Calculated properties

Compound  Space group  System  Method  Result
intermetallic Ta3Al5  Pmmm, #47  -  PW91  atomic volume 16.4 Å³ per atom
HfTa3NbC5 (hafnium tantalum niobium carbide)  Imm2, #44  biaxially strained by -1.5% in the (001) plane  PET-OMat-S (machine-learned potential)  strain energy per atom 9.575 meV/atom; half-trace of the in-plane stress tensor (compression negative) -9.106 GPa